Computed values

According to r²SCAN+U+rVV10, the (40-1) surface of FeNF2 (C2/m) (ending in F over Fe, from the bulk band edges) has a VBM depth below vacuum of 6.0 eV.